Calculated properties

PBEsol+DMFT gives beta-zinc pyrovanadate a largest paramagnetic-state d-shell local moment at long times of 0.032 Bohr magnetons and a largest instantaneous d-shell magnetic moment of 1.466 Bohr magnetons.
PBEsol+DMFT gives platinum incorporated on the nickel sublattice in ScRhNi₄ [F4̄3m, #216] (1 out of 16) a largest paramagnetic-state d-shell local moment at long times of 0.228 Bohr magnetons and a largest instantaneous d-shell magnetic moment of 1.201 Bohr magnetons.
PBEsol+DMFT gives MnGaSi(110) [I4/mmm, #139] (d_slab = 8.3 Å) a largest paramagnetic-state d-shell local moment at long times of 2.608 Bohr magnetons and a largest instantaneous d-shell magnetic moment of 2.979 Bohr magnetons.
PBEsol+DMFT predicts that L21 CrCo₂Ge(110) (d_slab = 6.0 Å) has a largest paramagnetic-state d-shell local moment at long times of 3.812 Bohr magnetons and a largest instantaneous d-shell magnetic moment of 3.993 Bohr magnetons.
PBEsol+DMFT predicts that cobalt incorporated on the nickel sublattice (site 4 of 5) in WNi₁₂Zn₃ [P4/mmm, #123] (with 8.33% cobalt) has a largest paramagnetic-state d-shell local moment at long times of 0.302 Bohr magnetons and a largest instantaneous d-shell magnetic moment of 1.465 Bohr magnetons.
PBEsol+DMFT gives ordered RuGe₀.₅Si₀.₅ [Fm3̄m, #225] a largest paramagnetic-state d-shell local moment at long times of 0.000 Bohr magnetons, a largest instantaneous d-shell magnetic moment of 1.419 Bohr magnetons and a mass enhancement m*/m of 1.074.
PBEsol+DMFT predicts that Nb₃V₃GeSi₂ [P6̄2m, #189] has a largest paramagnetic-state d-shell local moment at long times of 0.639 Bohr magnetons, a largest instantaneous d-shell magnetic moment of 1.969 Bohr magnetons and a mass enhancement m*/m of 1.494.
PBEsol+DMFT gives a neutral copper-on-manganese antisite in Cu₂MnGaSe₄ [I4̄2m, #121] (32-atom supercell) a largest paramagnetic-state d-shell local moment at long times of 4.309 Bohr magnetons and a largest instantaneous d-shell magnetic moment of 4.373 Bohr magnetons.
PBEsol+DMFT gives a slab cut parallel to the (101) plane of MnFe₂Al₃ (~8 Å thick ({310} of the parent cubic lattice)) a largest paramagnetic-state d-shell local moment at long times of 2.815 Bohr magnetons and a largest instantaneous d-shell magnetic moment of 3.138 Bohr magnetons.
PBEsol+DMFT predicts that tin incorporated on the vanadium sublattice (8-fold site) in V₃Mn₄Si [R3̄m, #166] (1 out of 12) has a largest paramagnetic-state d-shell local moment at long times of 0.439 Bohr magnetons and a largest instantaneous d-shell magnetic moment of 1.933 Bohr magnetons.
PBEsol+DMFT gives cobalt incorporated on the copper sublattice in TiCu₂ [Fd3̄m, #227] (1 out of 16) a largest paramagnetic-state d-shell local moment at long times of 0.889 Bohr magnetons and a largest instantaneous d-shell magnetic moment of 1.827 Bohr magnetons.
PBEsol+DMFT predicts that titanium incorporated on the molybdenum sublattice in Ta₄Mo₂RuCo [R3̄m, #166] (1 out of 8) has a largest paramagnetic-state d-shell local moment at long times of 0.790 Bohr magnetons and a largest instantaneous d-shell magnetic moment of 1.664 Bohr magnetons.